Computed values

Task: estimate the DFT (PBEsol) result for Mg6Ga5Al (space group Immm, no. 71).
Answer: density of states within about 0.4 eV of the Fermi energy 0.354 states/eV per atom, Hill shear modulus 27.11 GPa, Young's modulus (Voigt–Reuss–Hill average) 69.41 GPa, Hill-averaged Poisson ratio 0.280, polycrystalline P-wave velocity 4.766 km s⁻¹ and polycrystalline transverse sound velocity 2.635 km s⁻¹

Q: What does TM give for VIrCoGa (space group F-43m, no. 216)?
A: The density of states within about 0.4 eV of the Fermi energy is 0.475 states/eV per atom, the spin polarization near EF is 84.80 % and the largest local magnetic moment (spin contribution) is 1.449 μB.

Q: What does HSE06 hybrid DFT give for a thin (110)-oriented layer of MnPt2Al (ca. 12 Å thick, outermost aluminum exchanged for zinc)?
A: The density of states within about 0.2 eV of the Fermi energy is 0.310 states/eV per atom, the spin polarization near EF is -2.77 % and the largest local magnetic moment (spin contribution) is 4.543 μB.

Task: estimate the WC result for La3Pd5Si (space group C2/m, no. 12).
Answer: density of states within about 0.4 eV of the Fermi energy 0.529 states/eV per atom

Task: estimate the HSE06 hybrid DFT result for the (100) face of Au2Ag2SnBi (space group I4mm, no. 107) (4.1-Å-thick slab) (remark: doubtful).
Answer: density of states within about 0.2 eV of the Fermi energy 0.345 states/eV per atom

Q: What does DFT (PBEsol) give for Y replacing Ti (YTi) in baddeleyite TiO2 (with 25% yttrium)?
A: The net magnetic moment of the simulation cell (spin only) is 1 μB and the largest local magnetic moment (spin contribution) is 0.493 μB.

Q: What does r2SCAN meta-GGA give for the (100) face of YIrSi3 (space group I4mm, no. 107) (8.3-Å-thick slab)?
A: The density of states within about 0.2 eV of the Fermi energy is 0.374 states/eV per atom.

Q: What does HSE06 hybrid DFT give for Y2Fe2In (space group P2/m, no. 10)?
A: The density of states within about 0.4 eV of the Fermi energy is 0.513 states/eV per atom.